Calculated properties

## a-Si₃N₄ with 4.3 NH₂/nm² and 4.3 NH/nm², reaction N-H* + Ru(tmm)(CO)3 → N-Ru(CO)3(tmm·H)* (Ru(tmm)(CO)3 = tricarbonyl(trimethylenemethane)ruthenium) at a full inhibitor layer of acetic acid (bound by AcOH + NH2* → C2H3O2* + NH3; 4.3 per nm²), less one molecule per cell,, 1.16 nm² periodic slab model
r²SCAN+rVV10 results
remark: not checked against measurements; from a constrained structure, not a true saddle; its edge-sharing tetrahedra may be unusually reactive; one patch of a glass that a learned potential made; the slab has a lower form; the true top may be higher
ΔE‡ relative to the separated reactants: 0.77 eV
Ea from the adsorbed state: 1.47 eV
transition-state destabilization by the inhibitor (positive if raised), inhibited minus uninhibited surface at their respective best sites: 0.40 eV

## a-TiO₂ (4.1 OH/nm²), reaction O-H* + Ru(PhEt)(Et-chd) → O-Ru(PhEt)(Et-chd·H)* (Ru(PhEt)(Et-chd) = (1-ethyl-1,4-cyclohexadiene)(ethylbenzene)ruthenium), 1.46 nm² periodic slab model
optB88-vdW//r²SCAN+rVV10 results
remark: r2SCAN+rVV10 missed its lab check on barriers; a higher saddle may lie on the way; a lower path may exist; crowded by its periodic images; one patch of a glass that a learned potential made; the saddle covers only part of the step
Ea from the adsorbed state: 0.67 eV

## O vacancy with 2 added H near the a-SiO₂/a-InGaZnO₄ interface (model 2), at a depth of 2.3 Å in amorphous InGaZnO₄ from interface 1
DFT-HSE06 results
remark: one site in one model; the defect moves or rebonds away from this site; an unsure charge correction; a lower structure may be missing; the passivant doesn't stay bonded at the defect; its depth differs with its charge; not checked against measurements
energy required to remove 2 H as free atoms, with EF at the VBM of amorphous InGaZnO₄: 10.65 eV
E_bind(2 H) referenced to free atoms, positive for binding, at EF = midgap of a-InGaZnO₄: 8.03 eV
total binding energy with respect to 2 isolated H atoms (positive = stable), Fermi level at the a-InGaZnO₄ conduction band edge: 5.40 eV

## bare Ru(0001), reaction RuO4 → RuO4* (between the inhibitors) at a full inhibitor layer of butylphosphonic acid (bound by BuPO3H2 → PC4H10O3* + ½ H2; 5.7 per nm²), less one molecule per cell,, 1.57 nm² cell, gas at 10 Pa
transition-state theory on r²SCAN+rVV10 results
remark: not checked against measurements; from a constrained structure, not a true saddle; other bonds change too; the adsorbed precursor is ionized, so this holds only at about one per cell; the reference layer relaxed to a lower form; the top may be a constrained point on the way into the layer; with estimated vibrations
log10 of the site-normalised net rate (s⁻¹) at 150 °C, parallel reactions not considered: 4.3
log10 of the site-normalised net rate (s⁻¹) at 250 °C, parallel reactions not considered: 4.3
log10 of the site-normalised net rate (s⁻¹) at 350 °C, parallel reactions not considered: 4.2

## cleavage of adsorbed TiI₂ into adsorbed TiI and one I adatom on the Si-terminated (021) face of TiSi₂ in the C49 structure (lattice constants ordered a < c < b)
harmonic transition-state theory on optB88-vdW//rev-vdW-DF2 results
remark: the same calculation in rev-vdW-DF2 missed its lab check on barriers
log10 of the forward rate coefficient in s⁻¹ at 200 °C: 8.0
log10 of the forward rate coefficient in s⁻¹ at 300 °C: 8.8
log10 of the forward rate coefficient in s⁻¹ at 400 °C: 9.3
common logarithm of the rate constant of the back reaction in s⁻¹ per site, at 300 °C and unit coverages: 7.4

## amorphous-phase InGaZnO₄, O atom (neighbours Zn at 1.85 Å (which has 3 O), Zn at 1.97 Å (5 O), In at 2.09 Å (5 O); 2.97 Å from the defect) at an O vacancy (charge +2; the missing O was bonded to 2 In, 1 Ga and 1 Zn; nearest metals Zn at 2.5 Å, In at 2.5 Å, Ga at 2.7 Å, In at 2.8 Å and Zn at 3.1 Å), 1 eV broadening, energies calibrated against the measured ZnO peak
r²SCAN with a full core hole results
remark: not checked against measurements; a learned potential made the glass
O K-edge absorption cross section at the 1st of 3 peaks: 1.05 Mb
σ_abs at O K-edge peak 2 of 3: 0.59 Mb
peak absorption cross section σ_peak at the oxygen K edge (3rd peak out of 3): 0.58 Mb

## thermal ALD of CoAl on Al/Co-terminated CoAl(110) from Co(CH2CHCH2)(CO)3, then AlCl3, then H2, doses: 10 Pa for 2 s then 100 Pa for 10 s then 100 Pa for 10 s, with 5 s purges
a mean-field microkinetic model on r²SCAN+rVV10//rev-vdW-DF2 (worse than guessing on published processes) results
remark: this model missed its lab check; growth from the precursor alone may be false; the model has no sink for the precursor's carbon, so any that stays limits growth; the slab's lower magnetic state isn't used; no growth of CoAl, with solid Al2O3 favoured; that may be false, as this functional puts deposition too far uphill; not yet steady
net Al atom uptake per ALD cycle at 100 °C: 0.00 atoms/nm²
net Co atom uptake per ALD cycle at 100 °C: 0.014 atoms/nm²

## the gas-phase dissociative electron attachment e⁻ + Ge(SH)3 → Ge(SH)2⁻ + SH
r²SCAN-D4//ωB97X-D3(BJ) results
remark: not checked against measurements
minimum energy thermochemically required for the reaction at 0 K: 0.47 eV

## gas-phase dissociative ionization e⁻ + PH2(vinyl) → PH2⁺ + C2H3 + 2 e⁻
ωB97M-V//ωB97X-D3(BJ) results
remark: not checked against measurements
minimum energy thermochemically required for the reaction at 0 K: 13.15 eV

## the gas-phase reaction Ru(EtCp)(dmpd) + HF → Ru(dmpd)F + EtCpH, dmpd: 2,4-dimethylpentadienyl
ωB97M-V//PBE0-D3(BJ) results
remark: not checked against measurements; the saddle lies below the separated products; the barrier from the reactants' complex may be much higher
enthalpy of activation at 298 K (one step, relative to separated reactants): 138.0 kJ mol⁻¹
one-step free-energy barrier at T = 298 K and p = 1 bar, measured from the isolated reactants: 180 kJ mol⁻¹
one-step free-energy barrier at T = 500 K and p = 1 bar, measured from the isolated reactants: 210 kJ mol⁻¹
one-step free-energy barrier at T = 700 K and p = 1 bar, measured from the isolated reactants: 240 kJ mol⁻¹

## isolated Mo⁰–Ba⁰ atom pair, lowest electronic state found, unrestricted calculation
scalar-relativistic Hartree-Fock results
remark: unlike r2SCAN's
net unpaired electron count at an internuclear distance of 2.6 Å: 6

## In-Ga-Zn oxide (amorphous, 2:1:1 metal atomic ratio), O atom (bonded to 2 In, 1 Ga and 1 Zn; to 1 In, 1 Ga and 1 Zn without the defect; 3.18 Å from the defect) at an O vacancy (charge 0; the missing O was bonded to 2 In and 2 Zn; nearest metals Zn at 1.6 Å, Zn at 1.9 Å, In at 2.1 Å, In at 2.5 Å and Ga at 3.4 Å)
DFT-r2SCAN results
remark: such values missed their lab check; a learned potential made the glass
C_Q(¹⁷O): -3.11 MHz
asymmetry ηQ of the quadrupole coupling tensor: 0.73

## regular Si-Si bond with added H near the interface of SiO2 on Si(001), at a depth of 0.2 Å in amorphous SiO₂ from interface 2
TASK results
remark: one site in one model; a metastable level in HSE06; the passivant doesn't stay bonded at the defect; the defect moves or rebonds away from this site; the same calculation in HSE06 missed its lab check
thermodynamic charge-state transition energy (+1/0) from the top of the silicon valence band: 0.54 eV
thermodynamic charge-state transition energy (0/-1) from the top of the silicon valence band: 0.58 eV

## gas-phase reaction Rh(MeCp)(C4H6) → Rh(MeCp) + butadiene, C4H6: butadiene
a collision-limit estimate on ωB97M(2)//PBE0-D3(BJ) results
remark: not checked against measurements
upper-limit estimate of log10(k∞ / s⁻¹) at T = 200 °C: -20.0
upper-limit estimate of log10(k∞ / s⁻¹) at T = 300 °C: -12.9
upper-limit estimate of log10(k∞ / s⁻¹) at T = 400 °C: -7.9

## wurtzite AlN with In on 8.33% of the cation sites, (0001) film at +1% biaxial strain, one quasi-random Al44In4N48 cell, uniform polarization reversal through the layered hexagonal structure
r²SCAN+rVV10 results
remark: not checked against measurements
energy barrier to polarisation reversal, ΔEb: 397.3 meV per formula unit
total energy change on polarization reversal with the dopant configuration frozen: 0.1 meV per formula unit
Ps = ΔP/2 along the c axis: 127.9 μC/cm2

## ZrSi₂ (space group Cmcm, orthorhombic), randomly distributed substitutional Zr on Si sites, 2.9 defects per 100 lattice sites, i.e. 4% of the Si sublattice
LDA on PBEsol geometries results
remark: many defects may have changed form on relaxing
density of states at the Fermi level: 0.28 states/(eV atom)

## Sb-doped Si₃Ge (P-4m2, 1.5×10²¹ cm⁻³, 4.17% of Si sites substituted), ordered alloy, periodic array of neutral dopants, site beside 2 Si and 2 Ge, at the undoped r2SCAN lattice, site symmetry mm2, no spin-orbit coupling
DFT-r2SCAN results
remark: not checked against measurements; another form is close in energy, and other methods may prefer it
free-electron-to-donor ratio n/ND: 1

## In-Ga-Zn oxide (amorphous, 5:1:3 metal atomic ratio), O atom (neighbours Zn at 1.86 Å (which has 3 O), Zn at 2.03 Å (5 O), In at 2.18 Å (6 O), In at 2.22 Å (6 O); 3.01 Å from the defect) at an O vacancy holding one H (charge +1; as H on metal; the missing O was bonded to 1 Ga and 2 Zn; nearest metals Ga at 1.9 Å, Zn at 2.0 Å, Zn at 2.3 Å, In at 3.0 Å and Ga at 3.4 Å)
HSE06 ΔSCF on r²SCAN geometries results
remark: not checked against measurements; a learned potential made the glass; without the cell's charged background, about 0.2 eV higher per unit of positive charge
O 1s core-level binding energy shift relative to the O average in the defect-free film: 0.28 eV

## one Cu atom on free-standing monolayer 1H-WSe2 with two neighbouring Se vacancies in the upper face
HSE06+rVV10 on r²SCAN+rVV10 geometries results
remark: not checked against measurements
crossing barrier from the upper face to the lower face, with the landed adatom as initial state: 3.24 eV
ΔE‡ for upward passage through the sheet, relative to the landing site on the lower face: 1.64 eV

## SiH₄ + Cl → SiH₃ + HCl reaction with all species adsorbed on Cu(111)
harmonic transition-state theory on RPBE//rev-vdW-DF2 results
log₁₀(k1/s⁻¹), forward step, per site with θ = 1 for each adsorbed reactant, T = 200 °C: 4.9
log₁₀(k1/s⁻¹), forward step, per site with θ = 1 for each adsorbed reactant, T = 300 °C: 6.3
log₁₀(k1/s⁻¹), forward step, per site with θ = 1 for each adsorbed reactant, T = 400 °C: 7.3
common logarithm of the rate constant of the back reaction in s⁻¹ per site, at 300 °C and unit coverages: 6.5

## rs-Ga₀.₇₅Sc₀.₂₅N with 2.08 cation% Gd, zero stress, one Ga₃₅Sc₁₂GdN₄₈ special quasirandom structure (SQS)
HSE06 on r²SCAN+rVV10 geometries results
remark: not checked against measurements; 4f levels left out
valence band offset relative to the wurtzite phase (anion-aligned): 0.60 eV
LUMO level relative to the wurtzite phase's LUMO, aligned at the anions: -0.41 eV

## As₂Se₃ (space group C2/m, monoclinic), Br(Se), Wyckoff position 4i, 3-fold coordinated by As at 2.62 Å on average, chemical potentials chosen to minimize the formation energy, μ_Br = -1.08 eV and μ_Se = -0.2 eV referenced to the elements
r²SCAN+rVV10 with HSE06 band edges results
remark: not checked against measurements
defect formation energy at the valence band maximum (q = +1): 0.13 eV
defect formation energy at the valence band maximum (q = -1): 1.76 eV
energy of defect formation with the Fermi level at the gap centre: 0.66 eV

## hydroxylated monoclinic ZrO₂ (1̄11) facet with 4.5 μ-OH groups per nm², surface O atom (bonded to 3 Zr, and to C of the adsorbate; 0.9 Å below the adsorbate-free surface's top heavy atom) beside intact adsorbed HCOOH, θ = 0.75 nm⁻²
r²SCAN+rVV10 results
remark: at best metastable, as a reacted form is lower; a bond of the surface opens
minimum bond distance r_min(O–Zr): 2.25 Å
max. O-Zr bond distance: 2.51 Å
interatomic distance of the O-C bond (substrate to adsorbate): 1.44 Å

## a-Al₂O₃ (7.2 OH/nm²), N atom (bonded to 2 C and Si, and to Al of the surface) of intact adsorbed SiMe3(NMe2), θ = 0.90 nm⁻²
HSE06 ΔSCF on r²SCAN+rVV10 geometries results
remark: its lab check passed, but had no case like this; one small patch, and a learned potential made the glass; the surface is metastable, as it has a lower form
N 1s BE (vs. E_vac of the adsorbate-free surface, one-point calibration to experiment): 405.00 eV